Pd8Ga2Ge [Immm], neutral O interstitial, 33-atom cell, from the pure elements
functional: SevenNet-l3i5 (machine-learned potential)
formation energy E_f: -0.38 eV

Sr2Au4AgGa3 [C222], neutral Ag_{Ga} center (4-fold site), 30-atom simulation cell, with respect to the elemental phases
functional: PET-OMat-S (machine-learned potential)
formation energy E_f: 0.19 eV

LaAg3Zn2 [P6/mmm], neutral Ag-on-Zn antisite, 36-atom cell, from the pure elements
functional: PBEsol
formation energy E_f: 0.35 eV

Zn3Al2S5Se [R3], neutral Se_{S} center (site 1 of 3), 33-atom simulation cell, with respect to the elemental phases
functional: r2SCAN
formation energy E_f: 0.45 eV

ZrTa2Ir9 [P4/mmm], neutral V_{Ir} center (site 4 of 4), 24-atom simulation cell, with respect to the elemental phases
functional: PET-OMat-S (machine-learned potential)
formation energy E_f: 2.71 eV

TaMo3Se6Te2 [Cm], neutral Te-on-Mo antisite (site 1 of 3), 24-atom cell, from the pure elements
functional: r2SCAN+rVV10
formation energy E_f: 4.15 eV

Sc3AlO6 [C2/m], neutral O vacancy (3-fold site), 40-atom cell, from the pure elements
functional: r2SCAN+rVV10
remark: doubtful: it includes the strain energy of another functional's geometry
formation energy E_f: 6.84 eV

Sc2S3 [C2/c], neutral Sc vacancy (site 1 of 2), 30-atom cell, Sc-rich
functional: r2SCAN
formation energy E_f: 9.17 eV

Mg2AuGaSe4 [I-42m], neutral V_{Ga} center, 32-atom simulation cell, with respect to the elemental phases
functional: r2SCAN
formation energy E_f: 3.90 eV

CrCdO6I [P312], neutral V_{O} center, 27-atom simulation cell, with respect to the elemental phases
functional: r2SCAN
remark: not the ground state
formation energy E_f: 2.46 eV

PtSiSb [Pbca], neutral Pt_{Sb} center, 24-atom simulation cell, with respect to the elemental phases
functional: r2SCAN
formation energy E_f: 1.45 eV

TaNbSi3C5 [P3m1], neutral Ta-on-Nb antisite, 40-atom cell, from the pure elements
functional: OFR2
remark: doubtful: it includes the strain energy of another functional's geometry
formation energy E_f: -0.09 eV

Mg2SiTe4 [I-42m], neutral V_{Si} center, 56-atom simulation cell, with respect to the elemental phases
functional: MACE-MPA-0 (machine-learned potential)
formation energy E_f: 2.90 eV

Ru3CoNiAl5 [P4mm], neutral N_{i} center, 40-atom simulation cell, with respect to the elemental phases
functional: PBEsol
formation energy E_f: 0.94 eV

Pd9ZnBi2 [P4/mmm], neutral Zn_{Bi} center, 24-atom simulation cell, with respect to the elemental phases
functional: HSE06
remark: doubtful: it includes the strain energy of another functional's geometry
formation energy E_f: 0.53 eV

La2Rh3ZnSi4 [P-4m2], neutral Zn_{Si} center (site 1 of 3), 40-atom simulation cell, with respect to the elemental phases
functional: r2SCAN+SOC
remark: doubtful: it includes the strain energy of another functional's geometry
formation energy E_f: 1.01 eV